| formula | symmetry | case | method | defect formation energy for a midgap Fermi level, minimized over the allowed atomic chemical potentials [eV] |
|---|---|---|---|---|
| Hg₂SbF₆ | No. 2 | H in an interstitial position | the study of a defect (r²SCAN+rVV10, against HSE06's band edges) | 1.31 |